DFT (r2SCAN) predicts that Sr2GeS4 [Fd-3m] has a ΔHf of -1.42 eV atom⁻¹.
DFT (r2SCAN) gives ilmenite-type magnesium metagermanate a volumetric mass density of 4.96 g cm⁻³, an E_compound − E_competing phases of 9 meV/atom and an E_coh per atom of 5.16 eV atom⁻¹. When it is measured, the density is 4.97 g/cm³ (ilmenite).